DFT results

Crystal; Space group; Case; Functional; Result
AgZn2GaTe4 (silver zinc gallium telluride); I-42m; -; AMSET without the carriers' screening of phonons (r2SCAN's bands fitted to HSE06's, with spin-orbit coupling); "Seebeck coefficient with 10¹⁹ holes per cm³ at 900 K by AMSET 412 μV/K; rate at which polar phonons scatter holes in the pure crystal at 900 K 98.5 per ps; share of polar phonons in the pure crystal's scattering of holes at 900 K 89 %"
c-BAs; -; -; AMSET without the carriers' screening of phonons (r2SCAN's bands fitted to HSE06's, with spin-orbit coupling); "Seebeck coefficient with 10¹⁹ holes per cm³ at 900 K by AMSET 448 μV/K; rate at which polar phonons scatter holes in the pure crystal at 900 K 1.4 per ps; share of polar phonons in the pure crystal's scattering of holes at 900 K 31 %"
GeTe; Pnma; -; AMSET without the carriers' screening of phonons (r2SCAN's bands fitted to HSE06's, with spin-orbit coupling); "Seebeck coefficient with 10¹⁹ holes per cm³ at 900 K by AMSET 333 μV/K; rate at which polar phonons scatter holes in the pure crystal at 900 K 65.2 per ps; share of polar phonons in the pure crystal's scattering of holes at 900 K 73 %; conductivity with 10¹⁹ holes per cm³ at 900 K by AMSET 73 S/cm"
NbI2Cl2; Immm; temperature: 900, bands: hse06, carriers: holes, doping: 19; AMSET without the carriers' screening of phonons (r2SCAN's bands fitted to HSE06's, without spin-orbit coupling); "Seebeck coefficient with 10¹⁹ holes per cm³ at 900 K by AMSET 579 μV/K; peak power factor with holes at 900 K by AMSET 1.1 μW/(cm K²); peak power factor with holes at 900 K by AMSET along the best axis 2.4 μW/(cm K²); ratio of the best axis's peak power factor with holes at 900 K by AMSET to the worst axis's at that doping 7.1; peak figure of merit with holes at 900 K for an assumed lattice 0.09"
Mg2ZnAs2; P3m1; temperature: 900, bands: hse06, carriers: holes, doping: 19; AMSET without the carriers' screening of phonons (r2SCAN's bands fitted to HSE06's, with spin-orbit coupling); "Seebeck coefficient with 10¹⁹ holes per cm³ at 900 K by AMSET 422 μV/K; peak power factor with holes at 900 K by AMSET 15.9 μW/(cm K²); peak power factor with holes at 900 K by AMSET along the best axis 17.4 μW/(cm K²); ratio of the best axis's peak power factor with holes at 900 K by AMSET to the worst axis's at that doping 1.3; peak figure of merit with holes at 900 K for an assumed lattice 0.60"
ordered Mg0.75Zn0.25Se; Pmn21; temperature: 900, bands: hse06, carriers: holes, doping: 19; AMSET without the carriers' screening of phonons (r2SCAN's bands fitted to HSE06's, with spin-orbit coupling); "Seebeck coefficient with 10¹⁹ holes per cm³ at 900 K by AMSET 502 μV/K; peak power factor with holes at 900 K by AMSET 4.6 μW/(cm K²); peak power factor with holes at 900 K by AMSET along the best axis 5.9 μW/(cm K²); ratio of the best axis's peak power factor with holes at 900 K by AMSET to the worst axis's at that doping 1.5; peak figure of merit with holes at 900 K for an assumed lattice 0.35"
orthorhombic MgSiN2; Pna21; temperature: 900, bands: hse06, carriers: holes, doping: 19; AMSET without the carriers' screening of phonons (r2SCAN's bands fitted to HSE06's, with spin-orbit coupling); "Seebeck coefficient with 10¹⁹ holes per cm³ at 900 K by AMSET 546 μV/K; peak power factor with holes at 900 K by AMSET 5.6 μW/(cm K²); peak power factor with holes at 900 K by AMSET along the best axis 10.4 μW/(cm K²); ratio of the best axis's peak power factor with holes at 900 K by AMSET to the worst axis's at that doping 3.9; peak figure of merit with holes at 900 K for an assumed lattice 0.43"
Ba3In2Te2S4; Imm2; temperature: 900, bands: hse06, carriers: holes, doping: 19; AMSET without the carriers' screening of phonons (r2SCAN's bands fitted to HSE06's, with spin-orbit coupling); "Seebeck coefficient with 10¹⁹ holes per cm³ at 900 K by AMSET 429 μV/K; peak power factor with holes at 900 K by AMSET 1.7 μW/(cm K²); peak power factor with holes at 900 K by AMSET along the best axis 3.8 μW/(cm K²); ratio of the best axis's peak power factor with holes at 900 K by AMSET to the worst axis's at that doping 67.6; peak figure of merit with holes at 900 K for an assumed lattice 0.14"
CuGa3As2Te2; P-4m2; -; AMSET without the carriers' screening of phonons (r2SCAN's bands fitted to HSE06's, with spin-orbit coupling); "Seebeck coefficient with 10¹⁹ holes per cm³ at 900 K by AMSET 422 μV/K; rate at which polar phonons scatter holes in the pure crystal at 900 K 52.6 per ps; share of polar phonons in the pure crystal's scattering of holes at 900 K 79 %"
BeAl2SiN4; Pc; temperature: 900, bands: hse06, carriers: holes, doping: 19; AMSET without the carriers' screening of phonons (r2SCAN's bands fitted to HSE06's, with spin-orbit coupling); "Seebeck coefficient with 10¹⁹ holes per cm³ at 900 K by AMSET 531 μV/K; peak power factor with holes at 900 K by AMSET 9.7 μW/(cm K²); peak power factor with holes at 900 K by AMSET along the best axis 11.6 μW/(cm K²); ratio of the best axis's peak power factor with holes at 900 K by AMSET to the worst axis's at that doping 1.6; peak figure of merit with holes at 900 K for an assumed lattice 0.61"
WSe2; R3m; -; AMSET without the carriers' screening of phonons (r2SCAN's bands fitted to HSE06's, with spin-orbit coupling); "Seebeck coefficient with 10¹⁹ holes per cm³ at 900 K by AMSET 435 μV/K; rate at which polar phonons scatter holes in the pure crystal at 900 K 4.7 per ps; share of polar phonons in the pure crystal's scattering of holes at 900 K 25 %"
ordered Mg0.8Zn0.2Se; Cmc21; temperature: 900, bands: hse06, carriers: holes, doping: 19; AMSET without the carriers' screening of phonons (r2SCAN's bands fitted to HSE06's, with spin-orbit coupling); "Seebeck coefficient with 10¹⁹ holes per cm³ at 900 K by AMSET 500 μV/K; peak power factor with holes at 900 K by AMSET 4.3 μW/(cm K²); peak power factor with holes at 900 K by AMSET along the best axis 6.6 μW/(cm K²); ratio of the best axis's peak power factor with holes at 900 K by AMSET to the worst axis's at that doping 3.5; peak figure of merit with holes at 900 K for an assumed lattice 0.33"
AgPS; Pnma; -; AMSET without the carriers' screening of phonons (r2SCAN's bands fitted to HSE06's, with spin-orbit coupling); "Seebeck coefficient with 10¹⁹ holes per cm³ at 900 K by AMSET 384 μV/K; rate at which polar phonons scatter holes in the pure crystal at 900 K 102.0 per ps; share of polar phonons in the pure crystal's scattering of holes at 900 K 88 %"
ScSbS3; Pnma; temperature: 900, bands: hse06, carriers: holes, doping: 19; AMSET without the carriers' screening of phonons (r2SCAN's bands fitted to HSE06's, with spin-orbit coupling); "Seebeck coefficient with 10¹⁹ holes per cm³ at 900 K by AMSET 505 μV/K; peak power factor with holes at 900 K by AMSET 3.7 μW/(cm K²); peak power factor with holes at 900 K by AMSET along the best axis 9.4 μW/(cm K²); ratio of the best axis's peak power factor with holes at 900 K by AMSET to the worst axis's at that doping 12.4; peak figure of merit with holes at 900 K for an assumed lattice 0.28"
Ba3BiBO3; P63/mmc; temperature: 900, bands: hse06, carriers: holes, doping: 19; AMSET without the carriers' screening of phonons (r2SCAN's bands fitted to HSE06's, without spin-orbit coupling); "Seebeck coefficient with 10¹⁹ holes per cm³ at 900 K by AMSET 555 μV/K; peak power factor with holes at 900 K by AMSET 5.1 μW/(cm K²); peak power factor with holes at 900 K by AMSET along the best axis 10.7 μW/(cm K²); ratio of the best axis's peak power factor with holes at 900 K by AMSET to the worst axis's at that doping 4.5; peak figure of merit with holes at 900 K for an assumed lattice 0.39"
La3BiS6 (lanthanum bismuth sulfide); P21/m; temperature: 900, bands: hse06, carriers: holes, doping: 19; AMSET without the carriers' screening of phonons (r2SCAN's bands fitted to HSE06's, with spin-orbit coupling); "Seebeck coefficient with 10¹⁹ holes per cm³ at 900 K by AMSET 503 μV/K; peak power factor with holes at 900 K by AMSET 2.5 μW/(cm K²); peak power factor with holes at 900 K by AMSET along the best axis 4.0 μW/(cm K²); ratio of the best axis's peak power factor with holes at 900 K by AMSET to the worst axis's at that doping 6.4; peak figure of merit with holes at 900 K for an assumed lattice 0.21"
zinc-blende CdS; -; temperature: 900, bands: hse06, carriers: holes, doping: 19; AMSET without the carriers' screening of phonons (r2SCAN's bands fitted to HSE06's, with spin-orbit coupling); "Seebeck coefficient with 10¹⁹ holes per cm³ at 900 K by AMSET 546 μV/K; peak power factor with holes at 900 K by AMSET 20.1 μW/(cm K²); peak power factor with holes at 900 K by AMSET along the best axis 20.1 μW/(cm K²); ratio of the best axis's peak power factor with holes at 900 K by AMSET to the worst axis's at that doping 1.0; peak figure of merit with holes at 900 K for an assumed lattice 0.96"
ordered InAs0.5P0.5; P-4m2; -; AMSET without the carriers' screening of phonons (r2SCAN's bands fitted to HSE06's, with spin-orbit coupling); "Seebeck coefficient with 10¹⁹ holes per cm³ at 900 K by AMSET 446 μV/K; rate at which polar phonons scatter holes in the pure crystal at 900 K 78.4 per ps; share of polar phonons in the pure crystal's scattering of holes at 900 K 85 %"